Calculated properties

Formula  System  Functional  Remark  Quadrupole interaction constant C_Q of the ⁷¹Ga nucleus [MHz]
InGaZnO4 in a low-density amorphous state at 5.53 g/cm³  Ga atom (bonded to 4 O; 2.79 Å from the defect) at an O vacancy holding one H (charge -1; as H on metal; the missing O was bonded to 1 In, 1 Ga and 1 Zn; nearest metals Ga at 1.8 Å, Zn at 1.9 Å, In at 2.6 Å, Ga at 2.8 Å and Ga at 3.4 Å)  HSE06 on r2SCAN geometries  such values missed their lab check; a learned potential made the glass; metals trap two of the electrons, and in HSE06 such forms are almost never as stable as charge +1  -16.8